First-principles data

triclinic Y4Al3GaO12 in No. 2 by HSE06 (remark: doubtful: it includes the strain energy of another functional's geometry) -> formation energy -3.37 eV/atom
Ba6SnO8 in Fm-3m by SevenNet-l3i5 (machine-learned potential) -> formation energy -2.36 eV/atom
tetragonal FePtNi2 in No. 123 by RPA@PBEsol (remark: doubtful: it includes the strain energy of another functional's geometry) -> formation energy -0.22 eV/atom
monoclinic MnFePt3Ni3 in No. 12 by r2SCAN -> formation energy -0.34 eV/atom
orthorhombic Cr2ZrTi2CP4 in No. 44 by PBEsol -> formation energy -0.62 eV/atom
Ru4NiCu3Al8 in Amm2 by PET-OMat-S (machine-learned potential) -> formation energy -0.54 eV/atom
hexagonal Zr4PbCdC2 in No. 187 by PET-MAD-S 1.6 (machine-learned potential) -> formation energy -0.74 eV/atom
monoclinic GaAlSb2 in No. 8 by PBEsol -> formation energy 0.03 eV/atom
orthorhombic Fe3Al2B2 in No. 65 by SCAN+rVV10 (remark: doubtful: it includes the strain energy of another functional's geometry) -> formation energy -0.37 eV/atom
tetragonal HfCo4Zn2Ge in No. 123 by PBEsol -> formation energy -0.29 eV/atom
rhombohedral Pt2NiRu3 in No. 160 by r2SCAN -> formation energy 0.54 eV/atom
Sc2Pd4ZnIn in R-3m by PET-OMAD-S (machine-learned potential) -> formation energy -0.82 eV/atom
tetragonal SrCaMgGa7 in No. 115 by BEEF-vdW (remark: doubtful: it includes the strain energy of another functional's geometry) -> formation energy -0.36 eV/atom
orthorhombic ZnSnO2 in No. 74 by LDA (remark: doubtful: it includes the strain energy of another functional's geometry) -> formation energy -1.36 eV/atom
rhombohedral PbCdSSe in No. 166 by r2SCAN -> formation energy -0.66 eV/atom
tetragonal Pb2ScO3F in No. 129 by MS-PBEl -> formation energy -2.07 eV/atom
tetragonal Zr4WMn5 in No. 123 by PET-OMat-S (machine-learned potential) -> formation energy -0.07 eV/atom
orthorhombic Mo3Co3Ag2 in No. 25 by r2SCAN (remark: doubtful) -> formation energy 0.55 eV/atom
triclinic IBrCl2 in No. 2 by vdW-DF-C09 -> formation energy -0.61 eV/atom
Mg4Au3Sn in R-3m by MS-PBEl -> formation energy -0.52 eV/atom
tetragonal Ta3WFe2 in No. 123 by MACE-MPA-0 (machine-learned potential) -> formation energy -0.12 eV/atom
monoclinic HgSb2SeSCl2 in No. 8 by r2SCAN -> formation energy -0.50 eV/atom
GeRhF6 in R-3 by LDA (remark: doubtful: it includes the strain energy of another functional's geometry) -> formation energy -1.99 eV/atom
orthorhombic NiIr2Cu3 in No. 47 by HSE06 -> formation energy 0.17 eV/atom
monoclinic SrP in No. 12 by PET-OMAD-S (machine-learned potential) -> formation energy -0.88 eV/atom
Ca4SnGeS6 in C2/m by LDA -> formation energy -1.69 eV/atom
C14H18Br2I2N2 in P-1 by r2SCAN -> formation energy -0.17 eV/atom
Ba2Mg6Si2Ge in Imm2 by PET-OMat-S (machine-learned potential) -> formation energy -0.26 eV/atom
B19 VPt in No. 51 by PET-OMat-S (machine-learned potential) -> formation energy -0.58 eV/atom
Zr2Ga3 in Cmcm by r2SCAN (remark: doubtful: it includes the strain energy of another functional's geometry) -> formation energy -0.63 eV/atom
rhombohedral IrNiGe2Si2 in No. 166 by PBEsol -> formation energy -0.32 eV/atom
tetragonal Al8Ge in No. 139 by r2SCAN+rVV10 -> formation energy 0.06 eV/atom